DFT results

## galena (PbS) [Fm-3m, no. 225], bromine substitutional on sulfur (Br_S)
HSE results
minimum Br–Pb interatomic distance in charge state +1: 3.16 Å
distance of the Br atom from the lattice site, charge +1: 0.01 Å